Computed values

Crystal	Case	Functional	Remark	Activation barrier from the adsorbed reactant [eV]
loss of one Br atom from adsorbed MoO2Br2 to the Mo(321) surface, leaving MoO2Br* and Br*, at a hydrogen precoverage of 10.8 atoms per nm²	slab cell with a surface area of 1.11 nm²	optB88-vdW//rev-vdW-DF2	the same calculation in rev-vdW-DF2 missed its lab check on clean surfaces' barriers; it may split as it lands; a ligand has nearly left the adsorbed molecule; the layer rearranges into a higher form than its reference, and a lower one may exist	0.16